{"formula": "tetragonal O6ReSr2Ti", "sg": "P4/mmm, No. 123", "xc": "HSE", "E_f [eV/atom]": -2.73}
{"formula": "tetragonal CsFO5Ru2", "sg": "I4_1md, No. 109", "xc": "r²SCAN", "E_f [eV/atom]": -1.48}
{"formula": "hexagonal Cd3Cs2KP3", "sg": "P6_3/mcm, No. 193", "xc": "r²SCAN", "E_f [eV/atom]": -0.45}
{"formula": "cubic CdLi2Rh", "sg": "F-43m, No. 216", "xc": "r²SCAN", "E_f [eV/atom]": -0.21}
{"formula": "orthorhombic Ba2O5Tl2", "sg": "Pnma, No. 62", "xc": "r²SCAN", "E_f [eV/atom]": -1.77}
{"formula": "(CO2)(Cl2)", "sg": "C2/m", "xc": "r2SCAN+D4", "E_f [eV/atom]": -0.87}
{"formula": "cubic EuMgPd2", "sg": "Fm-3m, No. 225", "xc": "GGA-PBE", "E_f [eV/atom]": -0.59}
{"formula": "cubic Mg4Se3", "sg": "P-43m, No. 215", "xc": "r²SCAN", "E_f [eV/atom]": -1.04}
{"formula": "HfAuIn", "sg": "F-43m", "xc": "GGA-PBEsol", "E_f [eV/atom]": -0.44}
{"formula": "CaHg2Tl", "sg": "P4/mmm", "xc": "r²SCAN", "E_f [eV/atom]": -0.36}
{"formula": "pyr-ferric fluoride", "expt.": "FeF3 (trigonal, R-3c): formation enthalpy -1042 kJ/mol", "xc": "r2SCAN+U", "E_f [eV/atom]": -2.61}
{"formula": "trigonal As2KNaO12Te2", "sg": "P-3, No. 147", "xc": "r2SCAN+rVV10", "E_f [eV/atom]": -1.45}
{"formula": "monoclinic BaBr3Li", "sg": "P2_1/m, No. 11", "xc": "r²SCAN", "E_f [eV/atom]": -2.18}
{"formula": "inverse spinel dicobalt titanate", "sg": "Imma, No. 74", "expt.": "Co2TiO4 (Fd-3m): formation enthalpy -1447 kJ/mol (298 K)", "xc": "GGA-PBE", "E_f [eV/atom]": -1.68}
{"formula": "cubic O3PdSr", "sg": "Pm-3m, No. 221", "case": "spin-unpolarized", "xc": "r²SCAN", "E_f [eV/atom]": -1.47}
{"formula": "GeP2", "sg": "Pnma", "xc": "r²SCAN", "E_f [eV/atom]": -0.02}
{"formula": "tetragonal DyGeTi", "sg": "P4/nmm, No. 129", "xc": "GGA-PBE", "E_f [eV/atom]": -0.69}
{"formula": "Nb2V4ZnAl", "sg": "P4/mmm", "xc": "r²SCAN", "E_f [eV/atom]": -0.17}
{"formula": "monoclinic Lu3NaO5", "sg": "Cm, No. 8", "xc": "r2SCAN+rVV10", "E_f [eV/atom]": -3.44}
{"formula": "orthorhombic Mn3O6Y", "sg": "Pmc2_1, No. 26", "xc": "r²SCAN", "E_f [eV/atom]": -2.52}
{"formula": "Mn2OIBr", "sg": "I4mm", "xc": "r²SCAN", "E_f [eV/atom]": -1.30}
{"formula": "Rb7V2Cl11", "sg": "C2/m", "xc": "r2SCAN+rVV10", "E_f [eV/atom]": -2.13}
{"formula": "monoclinic Mo2Se6Si", "sg": "P2, No. 3", "xc": "r2SCAN+D4", "E_f [eV/atom]": -0.65}
{"formula": "monoclinic BO3Sb", "sg": "Cc, No. 9", "xc": "r2SCAN+D4", "E_f [eV/atom]": -1.97}